Computed values

When BaZnO2 (barium zincate) in P3121, no. 152 is calculated with HSE06 with spin-orbit coupling where it matters, at 300 K, the density-of-states mass of the electrons in HSE06 is 0.39 mₑ.